Computed values

Compound & Space group & Case & Functional & Result \\
\hline
RhSbS$_3$ & P2$_1$/m & - & r2SCAN+D3(BJ) & lattice parameter along the a axis 6.308 Å; lattice parameter b 3.635 Å; c lattice constant 8.929 Å; calculated density 5.204 g/cm^3; mean nearest-neighbour (NN) spacing 2.426 Å; cell angle beta (conventional cell) 90.40 ° \\
Ca$_4$Pd$_2$N & I4/mmm & - & DFT-HSE06 & density of states within about 0.4 eV of the Fermi energy 0.379 states/eV per atom \\
Nb$_2$Ti$_3$C$_5$ & R$\bar{3}$m & neutral C vacancy ($\mathrm{V_{C}}$) (site 1 of 3), 40 atoms per supercell & DFT-r2SCAN & average outward displacement of the defect's nearest neighbors 0.067 Å; displacement d$_{max}$ of the most displaced host atom 0.077 Å \\
Pt2PdB & Cmcm & - & MACE-MPA-0 (machine-learned potential) & lowest zone-center optical phonon frequency (negative if imaginary) 44.84 1/cm \\